MnTa3S6 (P6322) was studied in r2SCAN+rVV10, where its enthalpy of formation equals -1.3 eV atom⁻¹.